crystal & symmetry & theory & result & expt. \\
\hline
hexagonal gallium phosphide & - & DFT-r2SCAN & bulk modulus B0 87 GPa & GaP (F-43m): bulk modulus 89.8 GPa (adiabatic, ultrasonic) \\
Ca₃Mn₂O₇ & Cmc2₁, #36 & DFT-r2SCAN & largest local moment 2.40 Bohr magnetons; net magnetization 0.00 T; energy of the lowest non-ferromagnetic order relative to the ferromagnetic state -42 meV per magnetic atom & - \\
CsPOS₂ & Immm, #71 & r2SCAN+rVV10 & E_f -1.36 eV atom⁻¹ & - \\
CaCu5-type YFe₅ & P6/mmm, #191 & r2SCAN+DMFT at 600 K with a fixed double counting & minimum of the magnetic-ion character at the VBM and at the CBM (DMFT, 0 if gapless or if the gap is set by a wide band) 0.00 %; site-averaged persistent magnetic moment μ_Fe in DMFT 1.48 Bohr magnetons & - \\